Computed values

- NbO (space group Pm-3m), -0.5% uniaxial strain along [111]: r2SCAN cell parameter a 4.215 angstrom, theoretical density 7.243 g/cm^3, average nearest-neighbor distance 2.108 angstrom, d_min(Nb–first shell) 2.108 angstrom, maximum distance from Nb to its first-shell neighbors 2.108 angstrom, average lateral strain 0.150 %; vs experiment: unstrained NbO (cubic, Pm-3m): a = 4.211 Å, density = 7.3 g/cm³ (theoretical density)
- Cs2Cd2SSe2 (space group C2/m), +2% biaxial strain in the (100) plane: SevenNet-0+D3(BJ) (machine-learned potential) average volume per atom 34.2 Å³/atom
- Y6P3TeS2 (space group C2/m), +3.38% shear strain between [100] and [010]: r2SCAN average nearest-neighbor distance 2.767 angstrom, d_min(P–first shell) 2.706 angstrom, maximum distance from P to its first-shell neighbors 2.854 angstrom
- AgBSSe (space group I212121): PET-OMat-S (machine-learned potential) average volume per atom 17.8 Å³/atom
- Na2ScInI6 (space group R3): PBEsol elastic constant C13 12.45 GPa, elastic constant C33 21.02 GPa, elastic constant C44 7.75 GPa, isotropic Poisson ratio (VRH) 0.346, longitudinal sound speed in the polycrystalline material 2.270 km s⁻¹, speed of sound (shear waves, polycrystal) 1.102 km s⁻¹
- BaWAs3 (space group C2/m), at 1.5 GPa: r2SCAN N(E) within ~0.2 eV of EF 0.341 states/eV per atom
- Cs2TlIrCl6 (space group Fm-3m): vdW-DF-cx calculated electronic band gap 1.57 eV
- KCaAs (space group P4/nmm), on the lattice of KCaP: r2SCAN average nearest-neighbor distance 3.011 angstrom, mean bond length between the As site and its 5 nearest neighbours 2.972 angstrom